Calculated properties

Formula & Space group & Case & Theory & Density of states within about 0.4 eV of the Fermi energy [states/eV per atom] \\
\hline
As2CuY & P4/nmm, no. 129 & Sn substituting for As (SnAs) (4-fold site), 1 in 16 & DFT-PBE & 0.285 \\
Ta3V3B4 & P2/m & N substituting for B (site 1 of 2), 12.5% N & DFT-PBEsol & 0.334 \\